[HSE06 + SOC] Ba3Co(CN)3 (P63/m), holes: thermopower at 300 K for a doping level of 1e+18 cm⁻³ = 682 uV/K, thermopower at 300 K for a doping level of 1e+19 cm⁻³ = 484 uV/K, thermopower at 300 K for a doping level of 1e+20 cm⁻³ = 286 uV/K, thermopower at 300 K for a doping level of 1e+21 cm⁻³ = 94 uV/K